With DFT-LDA, we obtain for Y-doped, O-deficient tetragonal ZrO$_2$ (P42/nmc) with Y on 6.25% of cation sites and compensating vacancies on 1.56% of O sites (in-plane lattice fixed to the polar phase's (001) plane at -2% biaxial strain, most stable orientation of this phase, one Zr$_{30}$Y$_2$O$_{63}$ special quasirandom structure) (remark: not checked against measurements) a theoretical VBM–CBM gap (counting any defect levels) of 3.87 eV.
With HSE06 on r²SCAN+rVV10 geometries, we obtain for polar orthorhombic (Pca21) ZrO2 with Lu on 3.12% of the cation sites and Nb on 3.12% of the cation sites (stress-free, one quasi-random Zr30LuNbO64 cell) (remark: not checked against measurements) a theoretical VBM–CBM gap (counting any defect levels) of 4.66 eV.
Calculations on layered hexagonal (held flat) GaN with Ca on 12.5% of the cation sites and Si on 12.5% of the cation sites (stress-free, one quasi-random Ga36Ca6Si6N48 cell) with HSE06 on r²SCAN+rVV10 geometries (remark: this method missed its lab check) yield a theoretical VBM–CBM gap (counting any defect levels) of 2.45 eV.
With rev-vdW-DF2, we obtain for monoclinic ZrBr$_4$ (zirconium tetrabromide) (P2/c, #13) (remark: has imaginary modes; on a k-mesh that can miss the band edges) a theoretical VBM–CBM gap of 2.74 eV.